ferroelectric LN, Ag interstitial
functional: r²SCAN
remark: the guest may have taken a host atom's site
Q_Bader(Ag), q = +5: 1.58 e
Q_Bader(Ag), q = +4: 1.41 e
Q_Bader(Ag), q = +2: 1.03 e
Q_Bader(Ag), q = +1: 0.69 e